the gas-phase dissociation PH2(OSiMe3)⁺ → PH2⁺ + OSiMe3; ωB97M-V//ωB97X-D3(BJ) (remark: not checked against measurements); dissociation energy at 0 K 5.32 eV
A-lanthanum sesquioxide, substitutional Al impurity at the La site, charge +1, spin 1/2, about Cs symmetry, nucleus: La with 7 O at 2.35 to 2.74 Å, 2.74 Å from the atom with the most spin, mean of 2 alike; r2SCAN on HSE06 geometries (remark: the isotropic part lacks core polarization); ¹³⁹La isotropic hyperfine coupling constant -16.9 MHz; axial component T of the ¹³⁹La A-tensor (A∥ = a_iso + 2T) -1.03 MHz
multilayer WS2 with 5 layers in AbA-CaC-AbA-CaC-AbA registry, atomic planes listed from the bottom, A/B/C for anions and a/b/c for cations; HSE06-D3(BJ) on r2SCAN+rVV10 geometries (remark: not checked against measurements); electrostatic potential of the top vacuum region relative to the bottom one 0.0 mV; OOP 2D polarization (positive when pointing up) 0.000 pC/m
gas-phase reaction SnCl(NMe2)3 → SnCl(NMe2)2 + NMe2; ωB97M-V//PBE0-D3(BJ) (remark: not checked against measurements; unsure, as CCSD(T) disagrees); enthalpy of bond dissociation at 298 K 236.3 kJ/mol; ΔG (298 K, 1 bar) 174 kJ/mol; ΔG (500 K, 1 bar) 129 kJ/mol; ΔG (700 K, 1 bar) 86 kJ/mol
α-quartz germanium(IV) oxide in #152, substitutional As impurity at the O site; DD-RSH-CAM (remark: this method missed its lab check on levels); zero-phonon line for hole capture in charge state -1 6.37 eV; lattice relaxation energy for hole capture by the -1 charge state 1.01 eV; avg. phonon energy (h⁺ capture at q = -1) 62 meV; Huang–Rhys factor (lower bound) for hole capture in the -1 charge state 16.2; classical hole capture barrier (q = -1) 7.17 eV; PL peak position for radiative hole capture by the -1 charge state 5.37 eV
polar orthorhombic (Pca21) ZrO2 with Ca on 3.12% of the cation sites and compensating vacancies on 1.56% of the O sites, clamped to the polar phase's (001) plane at +1% biaxial strain, in its own lowest orientation, one quasi-random Zr31CaO63 cell; DFT-PBEsol (remark: not checked against measurements); calculated band-gap energy (counting any defect levels) 3.5 eV
m-ZrO2 (-111) slab in vacuum (P21/c, 5 cation layers), 6 H2O adsorbed on each surface per 44 Å² cell; r2SCAN+rVV10 (remark: not checked against measurements); d_1,2 (cation layers numbered from the surface, mean of both surfaces) 3.167 Å; d_2,3 (cation layers numbered from the surface, mean of both surfaces) 3.171 Å
HCl(ads) on Cu(111); detailed balance with unit sticking on rev-vdW-DF2 (remark: this method missed its lab check on binding energies); log10 k_des (s⁻¹) at 200 °C 11.7; log10 k_des (s⁻¹) at 300 °C 11.9; log10 k_des (s⁻¹) at 400 °C 12.0